Simulation summary

Compound; Space group; Case; Method; Remark; Result
O6Pb2TiZr; R3m; Al(Ti), using elemental reference phases for the atomic chemical potentials; r²SCAN with HSE06 band edges; not checked against measurements; "formation energy (E_F = E_g/2) 1.46 eV; favored charge state for the Fermi level at the gap center -1 e"
Sc-Ta co-doped m-Hf0.5Zr0.5O2 (P21/c), 6.25 cat% Sc and 6.25 cat% Ta; -; no applied stress, one SQS realization with cell contents Hf14Zr14Sc2Ta2O64; HSE06 on r²SCAN+rVV10 geometries; not checked against measurements; "offset of the highest occupied level from that of the polar Pca2_1 phase, aligned at the anions 0.02 eV; anion-aligned conduction band edge, with the polar Pca21 phase's conduction band edge as zero -0.18 eV"
GaInO4Zn; P2/m; Mn(Ga), Ga and Zn ordered in rows, charge +1, spin 3/2, about Cs symmetry, nucleus: Ga with 5 O at 1.86 to 2.17 Å, 3.36 Å from the atom with the most spin, mean of 2 alike; DD-PBE0 on HSE06 geometries; -; "C_Q(⁶⁹Ga) 10.7 MHz; integrated spin magnetization in the atom's Voronoi volume 0.007 electrons"
Ru; Fm-3m; In_Ru at the ISF on the (111) plane; r²SCAN (VASP); "this method missed its lab check; the reference site may not be converged"; change in fault energy per 1% of sites, estimated for a dilute random solid solution 33.2 mJ/m²
NiSi2; Fm-3m; Cu(Ni); GGA-PBEsol; not checked against measurements; principal value of the isotropic elastic dipole tensor, P (positive = expansive) 4.9 eV
ZrO2; P42/nmc; Se on O's site; HSE06; this charge state isn't settled; "minimum Se–Zr interatomic distance in charge state -2 2.43 Å; Se dopant offset from the lattice site at q = -2 0.36 Å; minimum Se–Zr interatomic distance in charge state -3 2.53 Å; Se dopant offset from the lattice site at q = -3 0.38 Å; minimum Se–Zr interatomic distance in charge state -4 2.54 Å; Se dopant offset from the lattice site at q = -4 0.41 Å"
adsorbed SOCl2 on amorphous SiO2 at an OH coverage of 4.1 groups per nm²; -; intact molecule, surface coverage 0.69 nm^-2; rev-vdW-DF2//r²SCAN+rVV10; "the same calculation in r2SCAN+rVV10 missed its lab check; one small patch, and a learned potential made the glass; the surface is metastable, as it has a lower form"; electronic adsorption energy ΔE_ads, exothermic negative -0.63 eV
regular Hf-O bond near the interface of orthorhombic Hf0.5Zr0.5O2(100) on amorphous SiO2; -; 0.2 Å into the orthorhombic Hf0.5Zr0.5O2 from interface 1, total charge 0, reaction: among the atoms of Hf-O + H2O, a step that breaks Hf-O, O-Si and O-H and forms O-H; r²SCAN; "one path at one site in one model; not checked against measurements"; reaction energy, ΔE 0.22 eV
2×1-reconstructed Si0.5Ge0.5(100) surface, one H per dimer atom, after 4.9 H per square nanometre are replaced by Cl; -; lateral cell area of 1.23 nm²; r²SCAN+rVV10; one random arrangement of the alloy; "average Bader charge, before surface modification, on surface Si atoms that receive 1 added Cl 0.86 e; mean atoms-in-molecules (AIM) Bader charge after the modification for surface Si having 1 added Cl in its coordination shell 0.90 e; mean interatomic distance prior to modification along the retained back-bonds to Ge and Si neighbours, for surface Si later bound to 1 newly introduced Cl 2.398 Å; ⟨d⟩ after modification (intact back bonds to Ge and Si, surface Si with 1 added Cl) 2.401 Å"
dissociation of adsorbed BCl into adsorbed B and Cl on Ir(111); -; -; harmonic transition-state theory on rev-vdW-DF2; this method missed its lab check on barriers; "log10 of the forward rate constant in s⁻¹ at 200 °C -1.1; log10 of the forward rate constant in s⁻¹ at 300 °C 1.3; log10 of the forward rate constant in s⁻¹ at 400 °C 2.9; log10 of the reverse rate coefficient in s⁻¹ per surface site at 300 °C, for unit coverages of the reacting species 7.2"
bare TiN(100); -; "reaction [C5H8O2]H* + RuO4 → [C5H8O2]ORuO2(OH)* at a full inhibitor layer of pivalic acid (bound by tBuCOOH → C5H9O2* + ½ H2; 3.9 per nm²), 1.78 nm² cell"; r²SCAN+rVV10; "not checked against measurements; an unconfirmed saddle; its electronic state is in doubt; the adsorbed precursor is ionized, so this holds only at about one per cell; the reference layer relaxed to a lower form"; E_TS − E_IS, with the adsorbed state as initial state (IS) 1.52 eV
cleavage of the Si–Si bond in the Si cluster model Si(SiH3)F2-SiH3 by aqueous HF2⁻; -; 3 additional explicit H₂O, etchant at 1 mol L⁻¹, associative reaction path; ωB97M-V/SMD//B3LYP-D4; this method missed its lab check; Gibbs energy ΔG of the post-reactive complex relative to the reactants at infinite separation (25 °C) -145.4 kJ mol⁻¹
amorphous In-Ga-Zn oxide (In:Ga:Zn = 10:1:1); -; "In atom (bonded to 7 O; to 6 O without the defect; 3.81 Å from the defect) at an O vacancy (charge 0; the missing O was bonded to 3 In; nearest metals In at 1.9 Å, In at 2.0 Å, In at 2.3 Å, In at 3.5 Å and In at 3.8 Å)"; r²SCAN; "not checked against measurements; a learned potential made the glass; it may ionize in a larger cell; with the core hole its sign may differ"; "initial-state In 1s core-level binding energy shift relative to the In average in the defect-free film -0.10 eV; initial-state chemical shift of the In 1s XPS binding energy from the same atom's defect-free value 0.08 eV"
4H-CSi; P63mc; Sc(C), substitution at the 2b Wyckoff site, 4-fold coordinated by silicon, mean distance 1.88 Å, chemical potentials set to those of the pure elements; HSE06; "a lower state may be missing; a hybrid suits this metal reservoir poorly; not checked against measurements"; formation energy (charge -1, Fermi level at VBM) 11.46 eV
wurtzite Ga0.75Sc0.25N with compensating vacancies on 2.08% of the cation sites and compensating vacancies on 2.08% of the N sites; -; stress-free, one quasi-random Ga35Sc12N47 cell; HSE06; -; "cell length a 3.279 Å; lattice parameter c 5.218 Å"
reaction Ta(HN(CH3)2)(N(CH3)2)(NH2)* → Ta(N(CH3)2)(NH2)* + HN(CH3)2* on N-terminated ε-TaN(10-11); -; -; RPBE//rev-vdW-DF2; -; transition-state energy relative to the adsorbed reactant 0.33 eV